Q: What does r2SCAN+rVV10 give for antimony substituting for tin (Sb(Sn)) (site 2 of 3) in Ir₅Sn₇ [I4mm, tetragonal] (1 out of 21)?
A: The mean density of states in a window of roughly ±0.4 eV centred on EF is 0.327 states/eV per atom.

Q: What does MS-PBEl give for TaW₅Mo₂ [I4/mmm, tetragonal]?
A: The mean density of states in a window of roughly ±0.4 eV centred on EF is 0.432 states/eV per atom.